DFT results

[a test of r2SCAN+U's magnetic order (no splitting calculated)] BMn2O4 (P2_1/c) (remark: not an altermagnet): mean AM spin splitting at the HSE06 level = 0.000 eV
[a test of r2SCAN+U's magnetic order (no splitting calculated)] CrF5Mn (C2/c) (remark: not an altermagnet): mean AM spin splitting at the HSE06 level = 0.000 eV